Simulation summary

ordered Hf₀.₂Zr₀.₈Se₂ (space group P3̄m1); HSE06 hybrid DFT; calculated VBM–CBM gap: 0.98 eV
B1 CdSe, pressurized to 1 GPa; vdW-DF3-opt1; average DOS within approximately ±0.2 eV of the Fermi level: 0.330 states/eV per atom; average v_F: 4.265 10⁵ m/s
Al₂In₂PAs₃ (space group C2/m), +2.4% (001) biaxial strain; DFT (PBEsol) (remark: without LO-TO splitting); maximum zone-center phonon frequency (no LO-TO splitting): 250 cm⁻¹
Ti₅MoAl₂C₄ (space group P3̄m1); optPBE-vdW; volume: 12.8 A^3/atom
Ru₂B₃ (space group P6₃/mmc); HSE06 hybrid DFT; calculated VBM–CBM gap: 0.00 eV
Cd₃Zn₃SeTe₅ (space group P3m1), under uniaxial strain of +3% in the [0001] direction; r2SCAN meta-GGA; calculated VBM–CBM gap: 0.62 eV
PtCuAgSb (space group F-43m); vdW-DF3-opt2; volume: 17.0 A^3/atom
PdCo₈ (space group I4/mmm), (001) in-plane biaxial strain of +3%, no out-of-plane cell relaxation; HSEsol (remark: doubtful: the cells may be in different spin or electronic states, so their differences needn't come from the stated change); magnetization M: 1.81 Bohr magnetons per atom
In₄GaP₂Sb₃ (space group R3m), -2% (0001) biaxial strain; DFT (PBEsol); lowest optical phonon frequency at Γ (imaginary shown as negative): 25.28 cm⁻¹
Sr3PtO4 (space group I4/mmm); MVS (remark: doubtful); harmonic mean of the directional hole effective masses: 2.316 m_e
Sr₆AsN (space group C2/m); DFT (PBEsol) (remark: without LO-TO splitting); maximum zone-center phonon frequency (no LO-TO splitting): 267 cm⁻¹
ScAsO₃ (space group R3m); DFT (PBEsol); CBM effective mass: 1.10 m_e